DFT results

Compound  Space group  System  Functional  Remark  Result
C22H4F8O2  P-1, #2  -  r2SCAN+rVV10  -  volumetric mass density 2.03 g/cm³
CuPdPt2O6  Cmmm, #65  -  r²SCAN  elastically unstable  volumetric mass density 9.81 g/cm³
LaNbRuGe2  I-4m2, #119  99Ru nuclear gamma resonance (NGR) spectrum  r²SCAN  -  Ru isomer shift relative to Ru metal -0.43 mm/s; Ru Mössbauer quadrupole coupling constant e²qQ 0.52 mm/s; zz component of the Ru electric-field-gradient tensor in its principal axis system 6.68 ×10²¹ V/m²; ruthenium electric field gradient (EFG) asymmetry parameter 0.00
K2CuCdF6  Cmmm  -  r2SCAN+U  -  energy above hull (E_hull) 29 meV per atom; volumetric mass density 4.10 g/cm³
Y8Sn3Te4Se  R-3m, #166  -  r2SCAN+rVV10  -  free-carrier plasma frequency 3.31 eV; RMS Fermi velocity 6.86 ×10⁵ m/s; electrical resistivity times electron MFP 31.0 ×10⁻¹⁶ Ω m²; lowest plasma frequency ωp 3.26 eV; Drude plasma energy (maximum over directions) 3.33 eV; ρλ product along the best axis 30.6 ×10⁻¹⁶ Ω m²
Ca2IrPt3Si4  P-4m2, #115  -  r²SCAN  -  11 component of the elastic stiffness tensor in Voigt notation 229 GPa; 12 component of the elastic stiffness tensor in Voigt notation 103 GPa; 13 component of the elastic stiffness tensor in Voigt notation 115 GPa; 33 component of the elastic stiffness tensor in Voigt notation 238 GPa; 44 component of the elastic stiffness tensor in Voigt notation 70.9 GPa; 66 component of the elastic stiffness tensor in Voigt notation 76.8 GPa
CaPt6B4  P-3m1  -  r²SCAN  -  calculated electronic band gap 0.0 eV
CaTi2O4  Pmmn  -  r2SCAN+U shifted to the HSE06 gap  -  n(0) 2.14; ε∞ 4.57; refractive index at 589 nm 2.38; static electronic birefringence 0.258; birefringence at 589 nm 0.538; direct absorption onset at α = 1 μm⁻¹ 2.29 eV
CuGaCrO4  P4_122, #91  -  r2SCAN+U  -  average Bader volume of Cu 10.8 Å3; average Bader volume of Ga 6.9 Å3; average Bader volume of Cr 7.5 Å3; average Bader volume of O 11.5 Å3
α-thallium(I) tellurite  -  -  r2SCAN+rVV10  -  average net Bader charge per Tl atom 0.72 e; average net Bader charge per Te atom 2.25 e; average net Bader charge per O atom -1.23 e
KCaNpCl6  P-31c, #163  -  r2SCAN+rVV10 shifted to the HSE06 gap  -  n(0) 1.63; ε∞ 2.65; refractive index at 589 nm 1.65; static electronic birefringence 0.041; birefringence at 589 nm 0.046; Abbe number Vd 44
PbMgCdCl6  P-31c, #163  -  r2SCAN shifted to the HSE06 gap + spin-orbit coupling  -  direct absorption onset at α = 1 μm⁻¹ 4.10 eV; calculated excess of the optical onset over the energy gap 0.01 eV; direct absorption onset at α = 10 μm⁻¹ 4.30 eV; direct-transition absorption coefficient α(589 nm) 0.00 per μm; η_max of an ideal 0.5 μm thick solar cell (direct transitions only) 0.0 %
La6RhP2S3  C2/m, #12  -  r2SCAN+rVV10  -  46 component of the elastic stiffness tensor in Voigt notation -6.4 GPa
Ba3LaY2Te6  C2/m  -  r2SCAN+rVV10  -  44 component of the elastic stiffness tensor in Voigt notation 41.6 GPa; 55 component of the elastic stiffness tensor in Voigt notation 41.3 GPa; 66 component of the elastic stiffness tensor in Voigt notation 27.6 GPa; 15 component of the elastic stiffness tensor in Voigt notation -18.8 GPa; 25 component of the elastic stiffness tensor in Voigt notation 19.0 GPa; 35 component of the elastic stiffness tensor in Voigt notation 0.2 GPa
Sr9Cr5O18  Cmc2_1, #36  -  r2SCAN+U  -  magnetic moment per atom 0.0 μB/atom
HoRh6Ge4  P-6m2  -  r²SCAN  -  optical dielectric constant (real part, 633 nm) 0.51; optical dielectric constant (imaginary part, 633 nm) 21
HfZrMnRh  F-43m, #216  -  r²SCAN  -  imaginary dielectric function ε2 (interband only) at 0.5 eV 67; imaginary dielectric function ε2 (interband only) at 0.75 eV 48; imaginary dielectric function ε2 (interband only) at 1 eV 38; imaginary dielectric function ε2 (interband only) at 1.25 eV 35; imaginary dielectric function ε2 (interband only) at 1.5 eV 30; imaginary dielectric function ε2 (interband only) at 2 eV 24
PtVS4  P1, #1  -  r2SCAN+rVV10 shifted to the HSE06 gap  -  n(0) 3.48; ε∞ 12.1; refractive index at 589 nm 3.94; static electronic birefringence 0.856; birefringence at 589 nm 1.414; direct absorption onset at α = 1 μm⁻¹ 1.16 eV
Nb2Pd9Ga  P4/mmm, #123  -  r²SCAN  -  optical dielectric constant (real part, 633 nm) 6.3; optical dielectric constant (imaginary part, 633 nm) 41
Cu2As  P4/nmm  -  r²SCAN  -  optical dielectric constant (real part, 633 nm) -0.98; optical dielectric constant (imaginary part, 633 nm) 6.3
Sc3Co2In3  Immm, #71  -  r²SCAN  -  avg. spin mag. moment per Co (own + induced) 1.16 μB
NdPtSb  P63mc  -  r²SCAN  -  average volume per atom 24 Å³/atom
Cs2LiAsS4  Cmc2_1, #36  -  r2SCAN+rVV10  -  electron density-of-states effective mass 2.9 m_0; effective density of states at the conduction band edge at 300 K 1.2e+20 cm⁻³; E_CB2 − E_CB1 0.00 eV; hole effective mass mh* 1.4 m_0; hole density-of-states effective mass 2.7 m_0; VB effective density of states at 300 K 1.1e+20 cm⁻³
La8AuIn2  C2/m, #12  -  r²SCAN  -  number of electrons in occupied 5d states per La atom 2.3; EF-referenced center of mass of the occupied La 5d partial DOS -1.26 eV; number of electrons in occupied 4f states per La atom 0.1; EF-referenced center of mass of the occupied La 4f partial DOS -0.88 eV; number of electrons in occupied 5d states per Au atom 9.5; EF-referenced center of mass of the occupied Au 5d partial DOS -5.12 eV